First-principles data

With LAK + Landauer transport, we obtain for interstitial sulfur at an asymmetric 70° grain boundary in hexagonal close-packed ruthenium, boundary planes (10 -6 -4 1)/(8 -6 -2 -9) (site ranked 40 of 76 from the most stable by a learned potential, 0.99 solute atoms per nm²) (remark: the same calculation in r2SCAN missed its lab check on pure metals' clean boundaries) a ΔRA relative to the clean boundary of 0.095 fΩ m², a resistance-area product of 0.860 fΩ m², a 1 − T̄ for electrons incident from the (10 -6 -4 1) grain (T̄ = mean transmission probability) of 54.9 %, a 1 − T̄ for electrons incident from the (8 -6 -2 -9) grain (T̄ = mean transmission probability) of 60.3 % and a Landauer conductance divided by cross-sectional area of 0.6696 ×10¹⁵ S/m². With LAK + Landauer transport, we obtain for the N-decorated Σ9 (114)[1-10] symmetric tilt grain boundary in bcc Mo (interstitial, 1.19 solute atoms per nm²) (remark: the same calculation in r2SCAN missed its lab check on pure metals' clean boundaries) a ΔRA relative to the clean boundary of -0.004 fΩ m², a resistance-area product of 0.953 fΩ m², a mean electron reflectivity of 53.0 % and a Landauer conductance divided by cross-sectional area of 0.5567 ×10¹⁵ S/m². With PBEsol + Landauer transport, we obtain for Mn-decorated Σ5 (210)[001] symmetric tilt GB in face-centred cubic Cu (substituting for Cu, 1.17 solute atoms per nm²) (remark: the same calculation in r2SCAN missed its lab check on pure metals' clean boundaries; what a magnetic solute adds depends strongly on the functional; may not be converged) a ΔRA relative to the clean boundary of 0.050 fΩ m², a resistance-area product of 0.189 fΩ m², a mean electron reflectivity of 18.0 % and a Landauer conductance divided by cross-sectional area of 0.9503 ×10¹⁵ S/m².